Calculated properties

Formula  Symmetry  Theory  Calculated electronic band gap [eV]  lab value
Tl2Ba2Mg11Sb2F34  P-1  r2SCAN  5.02  -
Ti₇La₄Pb₄O₂₄  P3  r2SCANh  3.14  -
cadmium silicon arsenide  P-42c  G0W0 with spin-orbit coupling  0.55  CdSiAs2 (chalcopyrite, I-42d): band gap 1.6 eV (298 K)
In₂BaP₂  P6₃/mmc  G0W0 with spin-orbit coupling  0.84  -